- antiparallel bilayer of GaSe-type AlSe on SnS2 in AbC CbbC stacking, sites labeled bottom to top, uppercase for anions and lowercase for cations, strained to the same lattice parameter: HSE06-D3(BJ) on r²SCAN+rVV10 geometries (remark: not checked against measurements; sensitive to the layer spacing, which this method didn't relax) energy relative to AbC AccA stacking 103.26 meV per unit cell
- bilayer of GaSe-type GaInS2 (S-In-Ga-S from the bottom) on SnS2 midway between AbC AccA and AbC BaaB stacking, sites labeled bottom to top, uppercase for anions and lowercase for cations, strained to the same lattice parameter: HSE06-D3(BJ) on r²SCAN+rVV10 geometries (remark: not checked against measurements; sensitive to the layer spacing, which this method didn't relax) energy relative to AbC AccA stacking 24.90 meV per unit cell
- bilayer of GaSe-type GaInS2 (S-In-Ga-S from the bottom) on SnSe2 in AbC BaaB stacking, sites labeled bottom to top, uppercase for anions and lowercase for cations, strained to the same lattice parameter: optB86b-vdW (remark: not checked against measurements; sensitive to the choice of valence shells) energy relative to AbC AccA stacking 5.18 meV per unit cell, vdW gap d_vdW (atomic plane to atomic plane) 3.054 Å
- bilayer of GaSe-type GaInS2 (S-In-Ga-S from the bottom) on ZrS2 midway between AbC AccA and AbC BaaB stacking, sites labeled bottom to top, uppercase for anions and lowercase for cations, strained to the same lattice parameter: r²SCAN+rVV10 (remark: not checked against measurements) energy relative to AbC AccA stacking 18.94 meV per unit cell, vdW gap d_vdW (atomic plane to atomic plane) 3.171 Å, Δφ (electrostatic potential in vacuum, above minus below) 428.4 mV
- bilayer of GaSe-type GaInSe2 (Se-Ga-In-Se from the bottom) on ZrSe2 in AbC CbbC stacking, sites labeled bottom to top, uppercase for anions and lowercase for cations, strained to the same lattice parameter: DFT-LDA (remark: not checked against measurements) energy relative to AbC AccA stacking 74.17 meV per unit cell, vdW gap d_vdW (atomic plane to atomic plane) 3.595 Å, Δφ (electrostatic potential in vacuum, above minus below) -43.2 mV